Simulation summary

Within MACE-MPA-0 (machine-learned potential), monoclinic Cr2W5 in C2/m, No. 12 is found to have a bulk elastic modulus of 335 GPa. Within DFT (PBEsol), orthorhombic Sr3Ni2O5 in Cmmm, No. 65 is found to have a density of states within about 0.2 eV of the Fermi energy of 0.584 states/eV per atom, a near-EF spin polarization of -54.49 % and a largest local magnetic moment (spin contribution) of 0.294 μB. Within HSE06+D3(BJ), C10H10F6IN2P in C2/m (remark: doubtful) is found to have a mh* (harmonic average over directions) of 1.595 mₑ. orthorhombic CoRh in Pnma, No. 62 (in the CoNi lattice) was studied in r2SCAN+rVV10, where its density of states within about 0.2 eV of the Fermi energy equals 1.047 states/eV per atom, its near-EF spin polarization equals 16.76 % and its largest local magnetic moment (spin contribution) equals 1.849 μB. Within DFT (PBEsol), monoclinic Sn3Pb3STe5 in Cm, No. 8 (under biaxial strain of -0.8% in the (001) plane) is found to have a total energy per atom referenced to zero strain of 1.285 meV atom⁻¹ and a mean biaxial stress (tension positive) of -0.833 GPa. Within v2-sregTM, cubic Cu4Al in P213, No. 198 (under biaxial strain of +2% in the (110) plane) (remark: doubtful) is found to have a density of states within about 0.4 eV of the Fermi energy of 0.306 states/eV per atom. Within SevenNet-0 (machine-learned potential), rhombohedral Zn3Hg2SeTe4 in R3m, No. 160 is found to have a bulk elastic modulus of 40 GPa. orthorhombic ZrSPo in Pnma, No. 62 was studied in optB86b-vdW, where its calculated VBM–CBM gap equals 0.0 eV. Within HSE06+BSE, tetragonal CdTeMoO6 in P-421m, No. 113 is found to have a lowest direct exciton binding energy of 0.746 eV, an EX (lowest bright state) of 3.719 eV and a BSE refractive index at 589 nm of 2.374. Within DFT-LDA, monoclinic CI3F3Sn in C2/m, No. 12 (remark: doubtful) is found to have a mh* (harmonic average over directions) of 1.388 mₑ. Within r2SCAN meta-GGA, rhombohedral Ba2TlSbO6 in R-3, No. 148 (remark: doubtful) is found to have a static dielectric constant of 22. rhombohedral K3AlF6 in R-3, No. 148 was studied in SOGGA (remark: doubtful), where its mh* (harmonic average over directions) equals 7.303 mₑ.